## Al(CH₃)₃* on Mo(111)
optB88-vdW//rev-vdW-DF2 results
remark: the same calculation in rev-vdW-DF2 missed its lab check; some starts fell apart, so it may be short-lived
ΔE_ads (negative for stable adsorption): -2.94 eV
formation energy relative to Al(s), CH₄(g) and H₂(g): -1.11 eV

## HfCp2Me2 adsorbed on amorphous Si2N2O with 1.7 NH2, 3.4 OH and 3.4 NH per nm², 0.85 intact molecules per nm²
HSE06-D3//r2SCAN+rVV10 results
remark: not checked against measurements; one small patch, and a learned potential made the glass; the surface is metastable, as it has a lower form
binding energy to the surface (negative if bound): -1.03 eV

## EtCpH adsorbed on Ni/Si-terminated NiSi(111), EtCpH: 1-ethylcyclopentadiene
r2SCAN+rVV10//rev-vdW-DF2 results
remark: the same calculation in rev-vdW-DF2 missed its lab check
ΔE_ads (negative for stable adsorption): -2.35 eV
E_f (vs. CH₄(g), H₂(g)): 5.67 eV

## RhH(PF₃)₄ on Al/Rh-terminated RhAl(110) in the presence of preadsorbed CH₃CH(CH₂)CH₃ (1.7 × 10¹⁴ cm⁻²), in-plane cell area 1.77 nm²
RPBE//rev-vdW-DF2 results
remark: the same calculation in rev-vdW-DF2 missed its lab check on clean surfaces
ΔE_ads (negative for stable adsorption): 0.36 eV
change in E_ads with respect to the pristine surface (positive = less strongly bound): 0.02 eV

## ZnMe2 adsorbed on bare wurtzite ZnO(10-10), 0.75 intact molecules per nm²
HSE06-D3//r2SCAN+rVV10 results
remark: not checked against measurements; at best metastable, as a reacted form is lower in r2SCAN+rVV10
binding energy to the surface (negative if bound): -1.41 eV

## ZrCl₄(ads) on a-SiO₂, OH site density 4.1 /nm², 0.69 intact molecules per nm²
ωB97M-V//r2SCAN+rVV10 results
remark: the same calculation in r2SCAN+rVV10 missed its lab check; distant slab atoms move, so it may depend on the cell's size; one small patch, and a learned potential made the glass; the surface is metastable, as it has a lower form
binding energy to the surface (negative if bound): -1.40 eV

## Br₂ adsorption on Si(100)-2×1 with a single Cl on each atom of every dimer, 0.85 intact molecules per nm²
RPBE-D3//r2SCAN+rVV10 results
remark: not checked against measurements
binding energy to the surface (negative if bound): -0.17 eV

## Si₂Cl₆/c-TaN(100), clean surface, distorted, 0.65 intact molecules per nm²
rev-vdW-DF2 results
remark: the same calculation in r2SCAN+rVV10 missed its lab check; partly dissociated, with a bond stretched by over 18%; the thin slab distorts; the surface is metastable, as it has a lower form
binding energy to the surface (negative if bound): -4.73 eV

## MoCl₅ on an isolated monolayer of MoS₂, 0.72 intact molecules per nm²
r2SCAN+rVV10 results
remark: not checked against measurements
binding energy to the surface (negative if bound): -0.49 eV

## RuO₂* on Ru(0001)
RPBE//rev-vdW-DF2 results
remark: the same calculation in rev-vdW-DF2 missed its lab check
ΔE_ads (negative for stable adsorption): -3.54 eV
formation energy relative to Ru(s), H₂O(g) and H₂(g): 1.74 eV

## SiCl₄ adsorbed on bare C(100)-(2×1), symmetric-dimer reconstruction, 0.99 intact molecules per nm²
ωB97M-V//r2SCAN+rVV10 results
remark: the same calculation in r2SCAN+rVV10 missed its lab check; at best metastable, as a reacted form is lower in r2SCAN+rVV10
binding energy to the surface (negative if bound): -0.54 eV

## SiMe3(NMe2) adsorbed on chlorinated monoclinic HfO2(-111), with 2.3 terminal Cl and 6.9 bridging Cl per nm², 0.76 intact molecules per nm²
RPBE-D3//r2SCAN+rVV10 results
remark: not checked against measurements
binding energy to the surface (negative if bound): -0.51 eV

## adsorption structure of HCl on bare, non-hydroxylated m-WO₃(001), 0.92 intact molecules per nm²
RPBE-D3//r2SCAN+rVV10 results
remark: not checked against measurements
binding energy to the surface (negative if bound): -0.38 eV

## acetylacetone (enol) adsorbed on β-Si3N4(0001) with 6.0 NH2 and 6.0 NH per nm², 0.67 intact molecules per nm²
CCSD(T)-corrected RPA+rSE//r2SCAN+rVV10 results
remark: not checked against measurements; at best metastable, as a reacted form is lower in r2SCAN+rVV10
binding energy to the surface (negative if bound): -0.47 eV

## C2H2 adsorbed on fluorinated α-Al2O3(0001), with 15.3 bridging F per nm², coverage 0.73 per nm², intact
ωB97M-V//r2SCAN+rVV10 results
remark: not checked against measurements
binding energy to the surface (negative if bound): -0.16 eV

## SiCl3F adsorbed on Si-terminated tetragonal MoSi2(112)
optB88-vdW//rev-vdW-DF2 results
remark: the same calculation in rev-vdW-DF2 missed its lab check
ΔE_ads (negative for stable adsorption): -0.49 eV
E_form using HF, SiH₄, HCl and H₂ gases as references: -4.26 eV

## adsorbed SiHF₃ on Si-terminated Mo₃Si(110)
r2SCAN+rVV10//rev-vdW-DF2 results
remark: the same calculation in rev-vdW-DF2 missed its lab check
ΔE_ads (negative for stable adsorption): -0.93 eV
formation energy taking HF(g), SiH₄(g) and H₂(g) as reference states: -5.08 eV

## Ir(EtCp)(chd) adsorbed on Ir(211) precovered with 7.7 O per nm², 1.82 nm² cell, chd: 1,3-cyclohexadiene
rev-vdW-DF2 results
remark: this method missed its lab check on clean surfaces
ΔE_ads (negative for stable adsorption): -1.94 eV

## C₂H₆ on the clean bixbyite In₂O₃(111) surface, 0.56 intact molecules per nm²
r2SCAN+rVV10 results
binding energy to the surface (negative if bound): -0.44 eV

## adsorbed Al(N(CH₃)₂)F₂ on the Al-terminated (110) facet of Al₃Ti
rev-vdW-DF2 results
remark: this method missed its lab check
ΔE_ads (negative for stable adsorption): -2.50 eV
energy of formation from Al(s), CH₄(g), NH₃(g), HF(g) and H₂(g): -3.49 eV

## CH3CCH adsorbed on Al/Ir-terminated IrAl(110)
RPBE//rev-vdW-DF2 results
remark: the same calculation in rev-vdW-DF2 missed its lab check
ΔE_ads (negative for stable adsorption): -1.82 eV
E_f (vs. CH₄(g), H₂(g)): 3.15 eV

## SiH₂Cl₂/hydroxylated m-ZrO₂(1̄11), bridging OH density 4.5 nm⁻², 0.75 intact molecules per nm²
RPA@PBEsol//r2SCAN+rVV10 results
remark: not checked against measurements; at best metastable, as a reacted form is lower in r2SCAN+rVV10; a bond of the surface opens
binding energy to the surface (negative if bound): -1.49 eV

## adsorbed Si₂H₆ on the Si-terminated (111) surface of C54-phase TiSi₂ at a preadsorbed Si coverage of 8.8 atoms nm⁻², in-plane cell area 1.36 nm²
rev-vdW-DF2 results
remark: this method missed its lab check on clean surfaces
ΔE_ads (negative for stable adsorption): -0.37 eV

## AlCl₃ on the pristine SrO-terminated (001) surface of tetragonal SrTiO₃, 0.83 intact molecules per nm²
RPBE-D3//r2SCAN+rVV10 results
remark: not checked against measurements; the real surface's reconstruction is left out; counts from the monomer, though the vapour can be largely dimers
binding energy to the surface (negative if bound): -4.17 eV